DFT results

## CsCl-type CsH [Pm-3m, No. 221], (110) surface, 10.5 Å film
DFT (PBEsol) results
ionization energy: 2.83 eV

## pyrite-type PbO2, (110) surface, 3.8 Å film
DFT (LDA) results
ionization energy: 7.63 eV